Calculated properties

[BEEF-vdW against the same mixture] Hf2N2Po (space group P63/mmc), compare: mixture: reaction energy for formation from competing phases with the BEEF-vdW functional = 112 meV per atom
[BEEF-vdW against the same mixture] TcPt3B (space group P-3m1), compare: mixture: reaction energy for formation from competing phases with the BEEF-vdW functional = 53 meV per atom
[BEEF-vdW against the same mixture] Tl2Cu9Se6 (space group P422), compare: mixture: reaction energy for formation from competing phases with the BEEF-vdW functional = 34 meV per atom
[BEEF-vdW against the same mixture] CsLa2H2S2 (space group R-3m), compare: mixture: reaction energy for formation from competing phases with the BEEF-vdW functional = 48 meV per atom
[BEEF-vdW against the same mixture] Ba5Cl2F8 (space group R3m), compare: mixture: reaction energy for formation from competing phases with the BEEF-vdW functional = 77 meV per atom
[BEEF-vdW against the same mixture] HoThAl4 (space group P6/mmm), compare: mixture: reaction energy for formation from competing phases with the BEEF-vdW functional = 14 meV per atom
[BEEF-vdW against the same mixture] ZnGa7Te8 (space group R3m), compare: mixture: reaction energy for formation from competing phases with the BEEF-vdW functional = 44 meV per atom